PBEsol ΔSCF on HSE06 geometries run on non-crystalline Al2O3 layer over a non-crystalline In3GaZn2O8 underlayer, In atom (bonded to 4 O at 2.06 to 2.35 Å and 1 C at 2.17 Å; bonded to the added C; 0.8 Å into the amorphous In3GaZn2O8 from the interface) at C on O's site with added H (charge +5; 0.7 Å into the amorphous In3GaZn2O8 from the interface) in a stack (remark: atoms' shifts narrowly missed their lab check; one small model of the interface; includes a wider rearrangement of the stack; an unsure alignment; atoms move off their sites) finished: In 3d CLS vs. mean BE inside defect-free a-In3GaZn2O8 = 0.66 eV, initial-state In 3d CLS vs. the mean line of the defect-free a-In3GaZn2O8 interior = 0.67 eV, In 3d binding energy shift arising from final-state effects, relative to the average line inside the amorphous In3GaZn2O8 in the absence of the defect = -0.01 eV